Simulation summary

PBE0-D3(BJ) run on gaseous [Al(OH)3]2 finished: shortest Al-O distance, centre to ligand = 1.698 Å, maximum centre–ligand Al–O bond distance = 1.839 Å, partial charge on the central Al from IAO population analysis = 1.47 e, Bader partial charge on the Al centre = 2.55 e, through-space distance between the two central atoms = 2.794 Å
r2SCAN+rVV10 run on Rh(100) substrate with a pseudomorphic W coating, coverage of 1 monolayer finished: vacuum level relative to the Fermi level = 5.28 eV, shortest adlayer–Rh(substrate) interatomic distance, first adlayer = 2.69 Å, first-layer Bader charge per atom = 0.34 e, unsigned Hirshfeld spin moment per atom in the outermost layer = 0.00 μ_B, εd − EF (top layer) = -0.14 eV
r2SCAN with HSE06 band edges run on anosovite-type Ta₃N₅, chromium atom occupying a tantalum lattice site, 8f position, 6-fold N coordination at mean distance 2.09 Å, μi set to the elemental phases (remark: not checked against measurements) finished: formation energy ΔEf with the Fermi level at the center of the bandgap = 3.60 eV, most stable charge state with the Fermi level at midgap = -1 e
r²SCAN run on wurtzite AlN (P6₃mc), beryllium atom occupying an aluminum lattice site paired with an aluminum vacancy, spin state with total moment 0 μB for defect charge -2 and 1 μB for defect charge -3 (remark: the spin is unsure; may be a broken-symmetry spin state; the pair isn't bound at some charges; such values missed their lab check) finished: emission linewidth at 0 K for electron capture by the -2 charge state = 0.50 eV, PL FWHM (0 K, hole capture, initial charge -3) = 0.42 eV
HSE run on interstitial H in amorphous InGaZnO₄ (cooling rate of 270 × 10¹² K/s), 168-atom model no. 7, EF = E_CBM, chemical potential from ½H₂ (remark: a learned potential made the glass; the activation energy is too high, to judge by measurements) finished: E_form,min + E_mig (long-range), charge +1 = 0.33 eV
r²SCAN run on amorphous InZnO_x (In/Zn = 1/3), Zn atom (bonded to 4 O; 3.96 Å from the defect) at an O vacancy (charge +2; the missing O was bonded to 3 In and 1 Zn; nearest metals Zn at 1.7 Å, In at 2.6 Å, In at 2.7 Å, In at 2.8 Å and Zn at 3.2 Å) (remark: not checked against measurements; a learned potential made the glass; includes a lasting rearrangement of the glass; without the cell's charged background, about 0.2 eV higher per unit of positive charge; with the core hole its sign may differ) finished: initial-state zinc 1s core-electron binding energy minus its mean value in the film without defects = 0.12 eV, ΔEB(Zn 1s, initial state) with respect to the same site in the defect-free cell = 0.24 eV
r²SCAN run on (401) TB in β-Ga₂O₃ (remark: from thin grains and few k-points, so it can be tenths of an eV off; the two grains' band edges are offset, which narrows the gap) finished: highest occupied level minus bulk valence band maximum = 0.21 eV, lowest unoccupied level relative to the bulk conduction band minimum = -0.25 eV
HISS run on C on Si's site near the interface of SiO2 on Si(001), 3.8 Å from interface 1 on the Si side (remark: one site in one model; shallow levels aren't counted) finished: stable charge q for EV ≤ EF ≤ EC of Si = 0.00 e
HSE06-D3(BJ)//r2SCAN+rVV10 run on β-Si₃N₄(0001) with 6.0 OH/nm² and 6.0 NH/nm², reaction O-H* + MoF6 → O-MoF5* + HF, 1.50 nm² supercell (remark: r2SCAN+rVV10 missed its lab check on barriers; the slab has a lower form) finished: transition-state energy referenced to the reactants at infinite separation = 0.54 eV
r2SCAN ΔSCF on r2SCAN+rVV10 geometries run on hydroxylated m-HfO₂(1̄11) with terminal and bridging OH coverages of 2.3 and 2.3 nm⁻², C atom (in C4H10O3P; bonded to 2 H, C and P) of reacted BuPO3H2 (split into C4H10O3P (on Hf) and H (on O)), adsorbate coverage of 0.76 per nm² (remark: not checked against measurements; other products may be lower) finished: core-level C 1s binding-energy shift (relative to C bonded to 2 H, C and P in gaseous BuPO3H2) = -0.59 eV, initial-state part of the C 1s shift (relative to C bonded to 2 H, C and P in gaseous BuPO3H2) = 0.38 eV, final-state (screening) part of the C 1s shift (relative to C bonded to 2 H, C and P in gaseous BuPO3H2) = -0.97 eV
r²SCAN run on amorphous GaZnO_x (Ga/Zn = 1/1), O atom (bonded to 1 Ga and 2 Zn; 3.77 Å from the defect) at an O vacancy (charge 0; the missing O was bonded to 1 Ga and 3 Zn; nearest metals Ga at 1.6 Å, Zn at 1.8 Å, Zn at 2.5 Å, Zn at 2.7 Å and Ga at 3.6 Å) (remark: such values missed their lab check; a learned potential made the glass) finished: C_Q (e²qQ/h) of ¹⁷O = 5.19 MHz, electric-field-gradient (EFG) asymmetry η = 0.42
r²SCAN run on HfSiO4 (I41/amd), vacancy of Hf next to interstitial H, charge -3 (remark: such values missed their lab check; the frozen core may make Si's shifts 10 to 20% too large) finished: Si 2p EB(defective) − EB(pristine) in the initial-state picture for an atom 2.8 Å from the defect centre = -1.38 eV, Si 2p EB(defective) − EB(pristine) in the initial-state picture for an atom 3.0 Å from the defect centre = -0.40 eV, Si 2p EB(defective) − EB(pristine) in the initial-state picture for an atom 3.3 Å from the defect centre = -1.38 eV
RPBE ΔSCF on r2SCAN+rVV10 geometries run on bare Ru(0001), Si atom (bonded to N and 3 C) of intact adsorbed SiMe3(NMe2), coverage 0.99 per nm² (remark: not checked against measurements; the hole is probably overscreened in this small cell) finished: core-level Si 2p3/2 binding-energy shift (relative to Si bonded to N and 3 C in gaseous SiMe3(NMe2), after adding the adsorbate-free surface's work function) = 0.17 eV
r²SCAN run on amorphous In-Ga-Zn-O (In:Ga:Zn = 1:3:2), O atom (bonded to 1 In, 1 Ga and 1 Zn; 3.11 Å from the defect) at an O vacancy holding two H (charge 0; as two H on metals; the missing O was bonded to 2 In, 1 Ga and 1 Zn; nearest metals In at 1.6 Å, Ga at 1.8 Å, Zn at 2.7 Å, In at 3.3 Å and Ga at 3.8 Å) (remark: such values missed their lab check; a learned potential made the glass; the structure isn't a minimum in HSE06; includes a lasting rearrangement of the glass) finished: C_Q (e²qQ/h) of ¹⁷O = 4.98 MHz, electric-field-gradient (EFG) asymmetry η = 0.54
r²SCAN run on amorphous InZnO_x (In/Zn = 1/1), O atom (bonded to 2 In and 2 Zn; 3.18 Å from the defect) at an O vacancy holding two H (charge +2; as one H on metal and a hydroxyl; the missing O was bonded to 2 In and 1 Zn; nearest metals Zn at 1.9 Å, In at 2.0 Å, In at 2.3 Å, In at 3.2 Å and In at 3.4 Å) (remark: such values missed their lab check; a learned potential made the glass) finished: C_Q (e²qQ/h) of ¹⁷O = -2.22 MHz, electric-field-gradient (EFG) asymmetry η = 0.74
GGA-PBEsol run on Rh(111) with a quarter monolayer of C (remark: the added element's arrangement is assumed) finished: d-band centre of top-layer Rh with respect to EF = -1.94 eV
LDA run on perovskite SrTiO3 with 1 Y for Ti and 1 interstitial H in 4 formula units, lowest arrangement found, stress-free, space group P1, pseudocubic axes a ≤ b ≤ c (remark: the same calculation in r2SCAN+rVV10 missed its lab check; the cell is polar, so this may be a frozen ferroelectric's response; omits the quantum motion that keeps real SrTiO3 non-polar) finished: soft-mode wavenumber along a = 95 cm^-1, soft-mode frequency along the b axis = 87 cm^-1, soft-mode frequency ωs in the c direction = 182 cm^-1, relative contribution of the soft mode to the lattice dielectric constant along a = 0.14, fraction of the b-axis ionic permittivity due to the soft mode = 0.23, soft-mode dielectric strength normalised to the sum over all polar phonons (E ∥ c) = 0.21
LDA run on perovskite SrTiO₃/BaTiO₃ (110) superlattice, 1 and 1 cation planes in turn, stress-free, space group Pm, pseudocubic axes a ≤ b, single domain at 0 K and fixed strain (remark: the same calculation in r2SCAN+rVV10 missed its lab check; the cell is polar, so this may be a frozen ferroelectric's response; omits the quantum motion that keeps real SrTiO3 non-polar) finished: Tr(ε_static)/3 = 334, cross-plane static dielectric constant κ = 122, static dielectric constant ε0 in the a direction = 167, static κ along the b axis = 167, static dielectric tensor component εcc = 670
rev-vdW-DF2 run on CO overlayer on Mo(110), surface cell area 1.12 nm² (remark: a forced packing, past saturation; lies above a mixture of thinner and denser layers in rev-vdW-DF2) finished: mean adsorption energy per adsorbate at 15.2 per nm² (negative values mean binding) = -1.40 eV
r²SCAN run on diamond-cubic Ge, nickel at a substitutional site, spin state with total moment 1 μB for defect charge -1 and 2 μB for defect charge -2 (remark: the spin is unsure) finished: mass-weighted displacement ΔQ between charge states -1 and -2 = 1.66 amu^½ Å, maximum ionic displacement between the -1 and -2 charge states = 0.06 Å
r2SCAN-D4//ωB97X-D3(BJ) run on gas-phase dissociation MoCl(PMe3)2 → MoCl(PMe3) + PMe3 (remark: not checked against measurements) finished: bond dissociation energy at 0 K = 0.93 eV
r2SCAN+rVV10 run on wurtzite Ga0.75Sc0.25N with La on 16.7% of the cation sites, stress-free, one quasi-random Ga28Sc12La8N48 cell finished: crystal density = 5.518 g/cm3, ω_eff,⊥ of the polar phonons (⊥ c) = 441 cm^-1, effective polar phonon frequency parallel to c = 389 cm^-1
RPBE//r2SCAN+rVV10 run on bare bixbyite In2O3(111), ligand transfer O* + COF2 → O-COF* + F*, which hands F to a top In atom (originally bonded to 5 O), 1.78 nm² cell (remark: not checked against measurements; the ligand ends on another atom) finished: minimum ΔE_rxn over the sites sampled (separated reactants → product) = -1.60 eV
optB88-vdW//r2SCAN+rVV10 run on TiN(111) covered by a complete O layer continuing the N sublattice, with H on one third of the O atoms, reaction OH* + EtOH → OEt* + H2O (EtOH = ethanol), 0.93 nm² supercell (remark: r2SCAN+rVV10 missed its lab check on barriers) finished: energy barrier with respect to the adsorbed state = 2.37 eV, transition-state energy referenced to the reactants at infinite separation = 1.53 eV